compound; symmetry; system; method; DOS within ~0.2 eV of EF [states/eV per atom]
MgYPt4Al2; R-3m; (11-20) surface, 6.4 Å film; r2SCAN+D3(BJ)-ATM; 0.521